Calculated properties

Crystal & System & Functional & Remark & Result \\
\hline
gaseous WF5(NHMe) & name: pentafluoro(methylamido)tungsten & PBE0-D3(BJ)//ωB97X-D3(BJ) & not checked against measurements; the ion is at best metastable & adiabatic ionization energy 9.51 eV \\
a free-standing (110) film of 10 cation layers cut from rock salt (Fm-3m) MgO & 2×2 cell, with 1 H2O taken up on each face per 50 Å² cell & r2SCAN+rVV10 & not checked against measurements & mean bond length in cation layer 1 (counted from the surface, mean of both faces) 2.019 Å; mean bond length in cation layer 2 (counted from the surface, mean of both faces) 2.077 Å; mean bond length in cation layer 3 (counted from the surface, mean of both faces) 2.095 Å; mean bond length in cation layer 4 (counted from the surface, mean of both faces) 2.092 Å; mean bond length in cation layer 5 (counted from the surface, mean of both faces) 2.093 Å \\
Ru-on-Ru(0001) thermal ALD (CpRu(CO)2Et → NH$_{3}$ → H$_{2}$) & doses: 10 Pa for 2 s then 100 Pa for 10 s then 100 Pa for 10 s, with 5 s purges & a mean-field microkinetic model on optB88-vdW//rev-vdW-DF2 (worse than guessing on published processes) & this model missed its lab check; the model has no sink for the precursor's carbon, so any that stays limits growth; no growth of Ru, with solid C favoured; that may be false, as this functional puts deposition too far uphill & net Ru growth per cycle (200 °C) 0.00 atoms/nm²; net Ru growth per cycle (300 °C) 0.00 atoms/nm² \\
rhombohedral MoS$_{2}$ & Cr$_\text{i}$ & r2SCAN+rVV10 with HSE06 band edges & a lower state may be missing; less sure for a partly filled d or f shell; a charge may not be stable & transition level above valence band (+2/+1) 0.24 eV; transition level below conduction band (+2/+1) 1.19 eV \\